According to DFT (r2SCAN), Co<sub>4</sub>FeNi<sub>4</sub> in I4/mmm, tetragonal has a ρ of 9.05 g cm⁻³, a signed distance to the hull of all other phases (positive above) of 51 meV atom⁻¹, an E<sub>coh</sub> of 4.71 eV atom⁻¹ and a Fermi-level density of states of 0.96 per eV per atom.
According to DFT (r2SCAN), MnPt<sub>2</sub>Ti in P4/mmm, tetragonal has a B<sub>0</sub> of 194 GPa.